Crystal, Symmetry, Functional, B0 [GPa]
InCrSbO6, P42nm, r2SCAN+U, 213
Ag6AlSn, P4/mmm, DFT (r2SCAN), 97